Compound	System	Theory	Remark	Reaction energy (each species adsorbed separately) [eV]
HCOOH* dissociation to COOH* + H* on F/Rh(111) with 9.9 F atoms/nm²	cell cross-section 1.01 nm^2	optB88-vdW//rev-vdW-DF2	not checked against measurements	0.39